Simulation summary

Calculations on pyrochlore Hg2Ru2O7 with r2SCAN yield a net magnetic moment μ of 0.00 μB per atom.

With r²SCAN+rVV10, we obtain for KSr2Cr4P4 in C2/m a net magnetic moment μ of 0.00 μB per atom.

Calculations on NiAl2GeO6 in Pna21 with r²SCAN+U yield a net magnetic moment μ of 0.00 μB per atom.

Calculations on KI3 in Cmcm with r²SCAN+rVV10 yield a net magnetic moment μ of 0.00 μB per atom.

With r2SCAN, we obtain for Y2TiN2Se2 in I4_1/acd a net magnetic moment μ of 0.00 μB per atom.

With r2SCAN, we obtain for NaHf2TaAl10Si in P4/nmm a net magnetic moment μ of 0.00 μB per atom.

With HSE06, we obtain for Ca2HfO4 in Pbam a net magnetic moment μ of 0.00 μB per atom.

Calculations on Sr5Nb2O10 in P1 with r²SCAN+rVV10 yield a net magnetic moment μ of 0.00 μB per atom.